Computed values

Q: What does r2SCAN+U give for Ruddlesden–Popper Sr3V2O7 (I4/mmm)?
A: The crystallographic density Dx is 5.24 g/cm^3 and the energy relative to competing phases is 9 meV atom⁻¹.

Task: estimate the DFT (r2SCAN) result for CaRh2As2 (I4/mmm).
Answer: crystallographic density Dx 7.35 g/cm^3, E_coh per atom 4.58 eV atom⁻¹ and Fermi-level density of states 0.62 per eV per atom